First-principles data

A Zn atom (bonded to 5 O; 3.81 Å from the defect) at interstitial H (charge +1; as a hydroxyl; nearest metals Zn at 2.3 Å, Zn at 2.5 Å, In at 2.5 Å, In at 2.6 Å and In at 2.8 Å) in InGaZnO4 (amorphous) was studied in r2SCAN meta-GGA (remark: such values missed their lab check; a learned potential made the glass), where its ⁶⁷Zn C_Q equals -22.4 MHz and its asymmetry parameter η of the electric field gradient tensor equals 0.34.